Computed values

compound  symmetry  case  functional  volume [A^3/atom]
CoNi3Ge2  P4mm  -  LAK  12.5
Rb2K2AgAuP2  Pm  -  DFT-r2SCAN  29.7
SrOs2O6  P6_3/mcm  -  DFT-r2SCAN  14.1
ordered Si0.5Ge0.375Sn0.125  Cmm2  -  DFT-PBEsol  22.6
Mg4Ge3Se5Te2  R3m  -1% equibiaxial strain in (0001)  DFT-r2SCAN  22.5
Fe2Si  P-3m1  -1% equibiaxial strain in (0001)  MACE-MPA-0 (machine-learned potential)  10.8
ScRhSnAl4  P4/mmm  -  MS0  17.9
Mg2ScN  R-3m  -  BEEF-vdW  17.7
CoCrRhSe4  Cm  parallel spins  AM05  16.5
CuAlSnSe4  Imma  -  DFT-r2SCAN  22.3
Mo3Ti2Se7Te3  P3m1  -  rev-vdW-DF2  22.2
UNi2P2  I4/mmm  uniaxially strained by +0.75% along [110]  DFT-PBEsol  13.6